DFT results

amorphous InGaZnO4 of low density (5.53 g/cm³), O atom (of a hydroxyl; neighbours Zn at 1.94 Å (which has 4 O), Ga at 2.02 Å (5 O); H at 0.964 Å; 0.96 Å from the defect) at interstitial H (charge -1; as a hydroxyl; nearest metals Zn at 2.4 Å, Zn at 2.4 Å, Ga at 2.5 Å, In at 2.9 Å and Ga at 2.9 Å) by HSE06 ΔSCF on r²SCAN geometries (remark: a learned potential made the glass; metals trap two of the electrons, and in HSE06 such forms are almost never as stable as charge +1; includes a lasting rearrangement of the glass; without the cell's charged background, about 0.2 eV higher per unit of positive charge) → core-electron binding energy shift ΔCEBE of O 1s from the O mean in the defect-free film 1.20 eV